Computed values

Compound  Symmetry  Case  Theory  Specific Sharvin conductance, (111) plane [×10¹⁵ S/m²]
BaCd2  Imma, no. 74  r2SCAN structure, axes a < b < c  r2SCAN+SOC  0.248